Computed values

According to r2SCAN+rVV10, Ge3Se7 (space group P-1, triclinic) has a volume of 29.1 Å³/atom.
At the r2SCAN+rVV10 level, B2O2S (space group P1, triclinic) shows a volume of 13.9 Å³/atom.
At the r2SCAN level, Sc3Si5 (space group Fdd2) (no spin) shows a volume of 17.0 Å³/atom.
According to r2SCANh, ZrRuO4 (space group I41md, tetragonal) has a volume of 11.7 Å³/atom.
According to r2SCAN, MnCo4Al3 (space group Pmmm, orthorhombic) has a volume of 11.5 Å³/atom.
At the r2SCAN+rVV10 level, Cu2SnPS4F (space group P21, monoclinic) shows a volume of 18.8 Å³/atom.
At the r2SCAN+rVV10 level, Ru3Bi5 (space group P21/m, monoclinic) shows a volume of 28.3 Å³/atom.
According to r2SCAN+U, Ca11Fe2O14 (space group P-3m1, trigonal) has a volume of 13.4 Å³/atom.
According to PBEsol, Cr2GaN (space group P63/mmc) has a volume of 10.9 Å³/atom.
At the r2SCAN level, Zr2SiN4 (space group I41/amd, tetragonal) shows a volume of 11.8 Å³/atom.
At the r2SCAN+rVV10 level, TlAs (space group F-43m, cubic) shows a volume of 30.2 Å³/atom.
At the r2SCAN level, ZnPtS2 (space group P42/mmc, tetragonal) shows a volume of 19.2 Å³/atom.
According to r2SCAN, Nb4Mn6ZnAl (space group P-3m1) has a volume of 14.8 Å³/atom.
At the r2SCAN+rVV10 level, GaNbMoO7 (space group Cm, monoclinic) (spin-paired calculation) shows a volume of 12.9 Å³/atom.
According to r2SCAN+U, MgVO2 (space group P4/mmm, tetragonal) has a volume of 9.8 Å³/atom.
According to r2SCAN, LiHoCdP2 (space group P4/nmm, tetragonal) has a volume of 20.3 Å³/atom.